Formula & Theory & Mo-H distance in the transition state (breaking bond) [Å] & Magnitude of the transition state's imaginary frequency (rigid slab) [cm-1] & Net Bader charge on the adsorbate in the transition state [e] & Zero-point correction to the forward barrier [eV] \\
\hline
reaction MoHCp2* → MoCp2* + H* on Mo(110) & rev-vdW-DF2 & 2.58 & 256 & -1.45 & -0.05 \\